DFT results

[r²SCAN+U shifted to the HSE06 gap] MgNiGe2O6 (space group C2/c, No. 15): principal refractive index at 589 nm (axis inclined 8° to c) = 1.78, n (E ∥ b, λ = 589 nm) = 1.81, refractive index at 589 nm nearly normal to the bc plane = 1.82
[r²SCAN+U] Fr2RbCeCl6 (space group Fm-3m): shortest Ce–Cl bond length = 2.75 Å, shortest Rb–Cl bond length = 3.10 Å, shortest Fr–Cl bond length = 4.14 Å
[r²SCAN+rVV10] PaTe2Br2 (space group C2/m, No. 12): smallest tellurium–tellurium separation d_min = 2.87 Å, shortest Pa–Br bond length = 2.88 Å
[r²SCAN+rVV10] BaAg2BiAs (space group P4/nmm): imaginary part of the interband dielectric function at 3 eV = 15, imaginary part of the interband dielectric function at 5 eV = 6.3
[r²SCAN] Ti2TaVC4 (space group P2/m, No. 10): elastic constant C44 = 223 GPa, elastic constant C55 = 222 GPa, elastic constant C66 = 216 GPa, elastic constant C15 = -14.2 GPa, elastic constant C25 = 19.4 GPa, elastic constant C35 = 4.5 GPa
[r²SCAN+rVV10 shifted to the HSE06 gap] Rb3Ag3MgCl8 (space group R-3m, No. 166): ordinary refractive index at 589 nm = 1.74, index of refraction along c at a wavelength of 589 nm = 1.72
[r²SCAN+rVV10] Ca2Zn3Bi4 (space group Cmce, No. 64): E_f = -0.36 eV atom⁻¹
[r²SCAN] Zr6PdGe2 (space group P-62m, No. 189): imaginary part of the interband dielectric function at 0.5 eV = 80, imaginary part of the interband dielectric function at 0.75 eV = 41, imaginary part of the interband dielectric function at 1 eV = 28, imaginary part of the interband dielectric function at 1.25 eV = 29, imaginary part of the interband dielectric function at 1.5 eV = 29, imaginary part of the interband dielectric function at 2 eV = 20
[HSE] Mg3SeO6 (space group R-3, No. 148): calculated band gap E_g = 4.61 eV
[r²SCAN] Y4Al (space group I4/m): largest local spin moment inside an integration sphere = 0.13 Bohr magnetons
[HSE] double perovskite Ba2EuSbO6: calculated minimum direct energy gap = 3.69 eV
[r²SCAN] Y4Ag2In5 (space group P2/m, No. 10): mean Bader atomic volume of yttrium = 17.5 Å³, mean Bader atomic volume of silver = 25.7 Å³, mean Bader atomic volume of indium = 30.7 Å³
[r²SCAN] Ba2PtGe (space group P21/m): density of states at the Fermi level = 0.21 per eV per atom
[r²SCAN] Sr2Au6Al3 (space group R-3c, No. 167): shortest Au–Al bond length = 2.60 Å, shortest Sr–Au bond length = 3.26 Å
[r²SCAN+rVV10] C10H8CdN2O2S2 (space group P2_1/c, No. 14): shortest H–C bond length = 1.08 Å, shortest N–O bond length = 1.32 Å, shortest N–C bond length = 1.36 Å, shortest C–S bond length = 1.73 Å, shortest Cd–O bond length = 2.29 Å
[r²SCAN] GdNi (space group Cmcm, No. 63): imaginary part of the interband dielectric function at 0.5 eV = 40, imaginary part of the interband dielectric function at 0.75 eV = 31, imaginary part of the interband dielectric function at 1 eV = 29, imaginary part of the interband dielectric function at 1.25 eV = 30, imaginary part of the interband dielectric function at 1.5 eV = 26, imaginary part of the interband dielectric function at 2 eV = 20